formula, space group, theory, result
scheelite-type lithium scandium tetrafluoride, -, hybrid DFT (HSE06), "double refraction at 193 nm calculated from HSE06 hybrid-functional bands 0.008; n(193 nm, HSE06) 1.62"
KTl2MoF6, No. 225, hybrid DFT (HSE06), "double refraction at 193 nm calculated from HSE06 hybrid-functional bands 0.000; n(193 nm, HSE06) 2.17"
Tl2VF5, No. 123, hybrid DFT (HSE06), "double refraction at 193 nm calculated from HSE06 hybrid-functional bands 0.152; n(193 nm, HSE06) 2.16"
SrMn2F6, No. 162, hybrid DFT (HSE06), "double refraction at 193 nm calculated from HSE06 hybrid-functional bands 0.020; n(193 nm, HSE06) 1.53"
manganese chromate (MnCrO4), No. 63, hybrid DFT (HSE06), "double refraction at 193 nm calculated from HSE06 hybrid-functional bands 0.246; n(193 nm, HSE06) 1.90"
sodium cuprate(III) (NaCuO2), No. 12, hybrid DFT (HSE06), double refraction at 193 nm calculated from HSE06 hybrid-functional bands 1.052
YCu3Se3, No. 148, hybrid DFT (HSE06), "double refraction at 193 nm calculated from HSE06 hybrid-functional bands 0.072; n(193 nm, HSE06) 2.20"
NaGaO2, Pna21, hybrid DFT (HSE06), "double refraction at 193 nm calculated from HSE06 hybrid-functional bands 0.039; n(193 nm, HSE06) 1.83"
Ga2SnTe, No. 122, hybrid DFT (HSE06), "double refraction at 193 nm calculated from HSE06 hybrid-functional bands 0.155; n(193 nm, HSE06) 1.11"
CsCuO, No. 63, hybrid DFT (HSE06), "double refraction at 193 nm calculated from HSE06 hybrid-functional bands 0.310; n(193 nm, HSE06) 1.58"
Ba2TmNbO6, No. 225, hybrid DFT (HSE06), "double refraction at 193 nm calculated from HSE06 hybrid-functional bands 0.018; n(193 nm, HSE06) 2.31"
LiCa3OsO6, R-3c, hybrid DFT (HSE06), "double refraction at 193 nm calculated from HSE06 hybrid-functional bands 0.019; n(193 nm, HSE06) 1.93"
double perovskite Ba2NiMoO6, Fm-3m, hybrid DFT (HSE06), "double refraction at 193 nm calculated from HSE06 hybrid-functional bands 0.021; n(193 nm, HSE06) 1.30"
B1 strontium oxide, -, hybrid DFT (HSE06), "double refraction at 193 nm calculated from HSE06 hybrid-functional bands 0.000; n(193 nm, HSE06) 2.16"
CuCrF6, No. 148, hybrid DFT (HSE06), "double refraction at 193 nm calculated from HSE06 hybrid-functional bands 0.069; n(193 nm, HSE06) 1.52"
spinel cadmium chromite, No. 227, hybrid DFT (HSE06), "double refraction at 193 nm calculated from HSE06 hybrid-functional bands 0.000; n(193 nm, HSE06) 2.52"
Ti3Sn2O10, No. 35, hybrid DFT (HSE06), "double refraction at 193 nm calculated from HSE06 hybrid-functional bands 0.099; n(193 nm, HSE06) 2.01"
LiSrSb, No. 62, hybrid DFT (HSE06), "double refraction at 193 nm calculated from HSE06 hybrid-functional bands 0.256; n(193 nm, HSE06) 1.22"
spinel zinc ferrite, -, hybrid DFT (HSE06), "double refraction at 193 nm calculated from HSE06 hybrid-functional bands 0.000; n(193 nm, HSE06) 2.33"
FePO4, Cmcm, hybrid DFT (HSE06), "double refraction at 193 nm calculated from HSE06 hybrid-functional bands 0.118; n(193 nm, HSE06) 1.64"
GdS2, P21/c, hybrid DFT (HSE06), "double refraction at 193 nm calculated from HSE06 hybrid-functional bands 0.154; n(193 nm, HSE06) 2.57"
CuCoBr4, I-4, hybrid DFT (HSE06), "double refraction at 193 nm calculated from HSE06 hybrid-functional bands 0.221; n(193 nm, HSE06) 2.03"
Tl2FeF5, No. 123, hybrid DFT (HSE06), "double refraction at 193 nm calculated from HSE06 hybrid-functional bands 0.204; n(193 nm, HSE06) 2.41"
MgCoF6, R-3, hybrid DFT (HSE06), "double refraction at 193 nm calculated from HSE06 hybrid-functional bands 0.099; n(193 nm, HSE06) 1.25"